- Li3ReO4 (space group I-42m): HSEsol+SOC calculated smallest direct gap 2.048 eV
- CdMg2S4Sn (space group R3m): HSE06 hybrid DFT calculated smallest direct gap 2.204 eV, hole mass (harmonic mean over directions) 0.703 m_e
- Se2TeZn3 (space group P3m1): sX-LDA calculated smallest direct gap 1.321 eV, hole mass (harmonic mean over directions) 0.299 m_e
- GeO4Ti (space group I-4m2), -3.6% biaxial strain in the (110) plane, other dimensions held: r2SCAN+D3(BJ) calculated smallest direct gap 3.147 eV